Simulation summary

tetragonal GaInTe4Zn (#82), start: r²SCAN | derived from G0W0@r2SCAN | calculated absolute offset of the G₀W₀ energy gap E_g from 1.7 eV 0.03 eV